{"formula": "amorphous InGaZnO4", "case": "In atom (bonded to 5 O; 3.17 Å from the defect) at an O vacancy (charge 0; the missing O was bonded to 2 In, 1 Ga and 1 Zn; nearest metals In at 2.0 Å, In at 2.1 Å, Ga at 2.4 Å, Zn at 2.4 Å and In at 3.2 Å)", "xc": "r²SCAN", "remark": "not checked against measurements; a learned potential made the glass; with the core hole its sign may differ", "initial-state In 1s core-level binding energy shift relative to the In average in the defect-free film [eV]": -0.25, "In 1s binding energy shift in the initial-state approximation, relative to the same atom without the defect [eV]": 0.03}
{"formula": "amorphous SiO2 with a methylated surface, used as a model of SiOCH, having 2.8 Si-CH3 and 1.4 OH per square nanometer", "case": "reaction O-H* + HfCp2Me2 → O-Hf(C5H5)Me2* + CpH (HfCp2Me2 = bis(cyclopentadienyl)dimethylhafnium), A = 1.45 nm² per cell", "xc": "optB88-vdW//r²SCAN+rVV10", "remark": "r2SCAN+rVV10 missed its lab check on barriers; one patch of a glass that a learned potential made; the slab may have a lower form", "activation energy from the adsorbed state [eV]": 1.08, "apparent activation energy relative to the separated reactants [eV]": 0.15}
{"formula": "monoclinic hafnium oxide", "sg": "P2_1/c, monoclinic", "case": "B in an interstitial position, charge -2, spin 1/2, about C1 symmetry, nucleus: B with 1 O at 1.48 Å and 5 Hf at 2.26 to 2.83 Å, part of the defect and with the most spin", "xc": "r²SCAN on HSE06 geometries", "remark": "this charge is never the stable one; in a test radical the isotropic part was over 25% off the all-electron value", "isotropic ¹¹B hyperfine coupling constant [MHz]": 58.1, "¹¹B anisotropic hyperfine constant b (A∥ = a + 2b) [MHz]": 28.6}